We ran r2SCAN on ZnNiRhTa in I-4m2, No. 119 and found that its crystal density is 12.34 g cm⁻³, its average nearest-neighbor distance is 2.659 Å, its length of lattice vector a is 3.890 Å, its c is 7.253 Å and its mean bond length between the Ni site and its 12 nearest neighbours is 2.690 Å. When GaKOS in Pmm2, No. 25 is calculated with r2SCAN, the crystal density is 3.182 g cm⁻³, the average nearest-neighbor distance is 2.179 Å, the length of lattice vector a is 3.305 Å, the b lattice parameter is 3.749 Å, the c is 6.606 Å and the mean bond length between the S site and its 2 nearest neighbours is 2.273 Å. We ran HSE06 on BeCd2HgS4 in I-42m and found that its crystal density is 5.269 g cm⁻³, its average nearest-neighbor distance is 2.286 Å, its length of lattice vector a is 5.635 Å, its c is 11.17 Å and its mean bond length between the Be site and its 4 nearest neighbours is 2.126 Å. When AlGa3In4P8 in P-4m2, No. 115 is calculated with r2SCAN, the crystal density is 4.279 g cm⁻³, the average nearest-neighbor distance is 2.425 Å, the length of lattice vector a is 4.006 Å, the c is 22.81 Å and the mean bond length between the P site and its 4 nearest neighbours is 2.460 Å. We ran r2SCAN on Pt6Ti2HfMg3 in Cmmm, No. 65 and found that its crystal density is 13.21 g cm⁻³, its average nearest-neighbor distance is 2.734 Å, its length of lattice vector a is 4.144 Å, its b lattice parameter is 12.43 Å, its c is 7.404 Å and its average distance from the Pt site to its first coordination shell is 2.916 Å. We ran PBEsol on PrCuAl3 in I4mm and found that its crystal density is 5.125 g cm⁻³, its average nearest-neighbor distance is 2.538 Å, its length of lattice vector a is 4.183 Å, its c is 10.57 Å and its mean bond length between the Cu site and its 5 nearest neighbours is 2.417 Å. When ZnPb2Se2Te in I-4m2, No. 119 is calculated with PBEsol, the crystal density is 6.283 g cm⁻³, the average nearest-neighbor distance is 2.736 Å, the length of lattice vector a is 4.327 Å, the c is 21.60 Å and the mean bond length between the Pb site and its 4 nearest neighbours is 2.998 Å. When RuNaRbF6 in P312, No. 149 is calculated with PBEsol, the crystal density is 3.259 g cm⁻³, the average nearest-neighbor distance is 2.066 Å, the length of lattice vector a is 5.718 Å, the c is 5.822 Å and the mean bond length between the Ru site and its 6 nearest neighbours is 1.926 Å. We ran rev-vdW-DF2 on ZnCu2CaO4 in Pmmm, No. 47 and found that its crystal density is 4.953 g cm⁻³, its average nearest-neighbor distance is 2.018 Å, its length of lattice vector a is 3.270 Å, its b lattice parameter is 5.497 Å, its c is 5.530 Å and its mean bond length between the Ca site and its 8 nearest neighbours is 2.519 Å. We ran PBEsol on TaLaSbO6 in P312, No. 149 and found that its crystal density is 6.889 g cm⁻³, its average nearest-neighbor distance is 2.066 Å, its length of lattice vector a is 5.445 Å, its c is 5.048 Å and its mean bond length between the Ta site and its 6 nearest neighbours is 2.006 Å. When CoNiPd4 in Amm2 is calculated with r2SCAN, the crystal density is 10.79 g cm⁻³, the average nearest-neighbor distance is 2.615 Å, the length of lattice vector a is 4.475 Å, the b lattice parameter is 2.719 Å, the c is 13.74 Å and the mean bond length between the Co site and its 12 nearest neighbours is 2.699 Å. When Pb6Pd2Ni2Ca in Amm2, No. 38 is calculated with r2SCAN, the crystal density is 10.72 g cm⁻³, the average nearest-neighbor distance is 2.833 Å, the length of lattice vector a is 4.374 Å, the b lattice parameter is 7.929 Å, the c is 14.41 Å and the average distance from the Pb site to its first coordination shell is 3.154 Å. When Sn3GeS4 in P2/c is calculated with PBEsol, the crystal density is 5.095 g cm⁻³, the average nearest-neighbor distance is 2.700 Å, the length of lattice vector a is 6.956 Å, the b lattice parameter is 7.999 Å, the c is 6.910 Å and the angle β between the conventional lattice vectors a and c is 109.2 °. We ran PBEsol on Cd2SnFe3 in P4/mmm, No. 123 and found that its crystal density is 9.219 g cm⁻³, its average nearest-neighbor distance is 2.690 Å, its length of lattice vector a is 3.034 Å, its c is 9.998 Å and its mean bond length between the Sn site and its 12 nearest neighbours is 2.769 Å. We ran r2SCAN on Au3Cu3Pd2 in P2/m, No. 10 and found that its crystal density is 13.90 g cm⁻³, its average nearest-neighbor distance is 2.673 Å, its length of lattice vector a is 4.643 Å, its b lattice parameter is 2.832 Å, its c is 9.131 Å and its angle β between the conventional lattice vectors a and c is 98.30 °. We ran PBEsol on MoCoSe4 in P2/c, No. 13 and found that its crystal density is 7.282 g cm⁻³, its average nearest-neighbor distance is 2.348 Å, its length of lattice vector a is 5.266 Å, its b lattice parameter is 6.818 Å, its c is 5.981 Å and its angle β between the conventional lattice vectors a and c is 91.32 °. When Cs2Rh2NiS4 in Cm is calculated with r2SCAN, the crystal density is 4.763 g cm⁻³, the average nearest-neighbor distance is 2.524 Å, the length of lattice vector a is 10.19 Å, the b lattice parameter is 14.89 Å, the c is 6.054 Å and the angle β between the conventional lattice vectors a and c is 91.03 °. When RePd5 in Cmmm is calculated with r2SCAN, the crystal density is 13.48 g cm⁻³, the average nearest-neighbor distance is 2.697 Å, the length of lattice vector a is 3.898 Å, the b lattice parameter is 11.67 Å, the c is 3.891 Å and the mean bond length between the Re site and its 12 nearest neighbours is 2.720 Å. We ran r2SCAN on Cu2HgTiS2Se2 in Fmm2 and found that its crystal density is 5.704 g cm⁻³, its average nearest-neighbor distance is 2.359 Å, its length of lattice vector a is 7.946 Å, its b lattice parameter is 7.960 Å, its c is 11.00 Å and its mean bond length between the Ti site and its 4 nearest neighbours is 2.358 Å. We ran PBEsol on Ga2Al2Co2Mn in Fmm2, No. 42 and found that its crystal density is 6.727 g cm⁻³, its average nearest-neighbor distance is 2.418 Å, its length of lattice vector a is 7.963 Å, its b lattice parameter is 7.967 Å and its c is 11.40 Å. When Zr2SiGeO8 in Pmma, No. 51 is calculated with HSE06, the crystal density is 5.349 g cm⁻³, the average nearest-neighbor distance is 1.888 Å, the length of lattice vector a is 6.416 Å, the b lattice parameter is 3.012 Å, the c is 13.21 Å and the mean bond length between the Zr site and its 6 nearest neighbours is 2.073 Å. When Ge2SnSiO8 in Pmmm is calculated with r2SCAN, the crystal density is 6.016 g cm⁻³, the average nearest-neighbor distance is 1.858 Å, the length of lattice vector a is 2.916 Å, the b lattice parameter is 6.250 Å, the c is 6.361 Å and the mean bond length between the Sn site and its 6 nearest neighbours is 2.006 Å. When ZnRu4Sc3 in R-3m, No. 166 is calculated with PBEsol, the crystal density is 8.265 g cm⁻³, the average nearest-neighbor distance is 2.639 Å, the length of lattice vector a is 4.412 Å and the average distance from the Ru site to its first coordination shell is 2.823 Å. We ran r2SCAN on WO2 (tungsten dioxide) in Pbca, No. 61 and found that its crystal density is 10.75 g cm⁻³, its average nearest-neighbor distance is 2.000 Å, its length of lattice vector a is 4.718 Å, its b lattice parameter is 9.915 Å, its c is 5.699 Å and its mean bond length between the W site and its 6 nearest neighbours is 2.030 Å. In experiments on WO2 (P21/c), the density is 10.8 g/cm³.